First-principles data

At the HSE level, Se2TlY (R-3m, No. 166) shows a computed VBM–CBM gap of 1.8 eV.
At the r2SCAN+rVV10, against HSE06's band edges level, Li on Mg's site in MgCdSe2 (P-4m2) shows an ionisation energy of the defect's deepest level with respect to the closer band edge of 0.57 eV, a defect acceptor level above the valence band edge of 0.57 eV, a classical carrier capture barrier ΔEb of 1.15 eV and an acceptor PL peak energy of 1.46 eV.
According to r²SCAN, Sc5Ge3 (P63/mcm) (face: (0 0 1)) has a surface energy of the most stable (001) termination of 1.27 J/m².
According to r2SCAN+rVV10, Cl5Cs2NbS (I4mm, No. 107) has an E_f of -1.9 eV per atom.
At the r2SCAN+rVV10 level, Si2Ti3 (P4/mbm, No. 127) shows a net magnetic moment μ of 0.0 μB per atom.
At the r2SCAN+rVV10 level, chalcopyrite As2SiZn (I-42d, No. 122) shows a crystal density of 4.75 g/cc, a signed distance to the hull of all other phases (positive above) of -111 meV per atom and an E_coh of 3.42 eV per atom. As measured, As2SiZn (I-42d) has a density of 4.7 g/cm³ (chalcopyrite).
According to GGA-PBEsol, Ca3F40NiTi8 (P1, No. 1) has a crystal density of 2.74 g/cc and a signed distance to the hull of all other phases (positive above) of 32 meV per atom.
According to r²SCAN, a (100)-oriented surface of O6Si2Ti (C2/c, No. 15) has a surface energy per unit area of 0.8 J/m².